Simulation summary

SiO2/Si(110) interface, Si dangling bond (backed by three Si, a centre of the Pb family) with added H near the interface, 0.8 Å on the silicon side of interface no. 2 by HISS (remark: one site in one model; a lower structure may be missing; the same calculation in HSE06 missed its lab check) -> energy of passivation with H2 molecules as the source or sink of atoms (E_F midway between the Si VBM and CBM, negative if exothermic) -1.16 eV
substitutional Ge on the Ga site plus added H near the a-SiO2/a-InGaZnO4 heterointerface (interface model 2), at a depth of 4.1 Å in amorphous InGaZnO4 from interface 1 by HSE06 hybrid DFT (remark: one site in one model; not checked against measurements) -> energy change on passivation, atoms exchanged with H2 molecules, Fermi level at midgap of amorphous InGaZnO4 (negative if exothermic) -1.62 eV
an O vacancy with added H near the interface of amorphous Al2O3 on amorphous InGaZnO4, 5.1 Å into the amorphous Al2O3 from interface 2 by r2SCAN meta-GGA (remark: one site in one model; includes a wider rearrangement of the stack; a lower structure may be missing; the passivant doesn't stay bonded at the defect; its depth differs with its charge; not checked against measurements) -> energy change on passivation, atoms exchanged with H2 molecules, Fermi level at midgap of amorphous InGaZnO4 (negative if exothermic) -1.24 eV
a C dangling bond (backed by three Si) with added H near the interface of SiO2 on the polar faces of 4H-SiC (model 3), 0.9 Å into the 4H-SiC from interface 2, the C face, (000-1), of 4H-SiC against SiO2 by HISS (remark: one site in one model; a lower structure may be missing; the same calculation in HSE06 missed its lab check) -> passivation reaction energy referenced to H2 molecules, with the Fermi level at midgap of 4H-SiC (negative = exothermic) -2.13 eV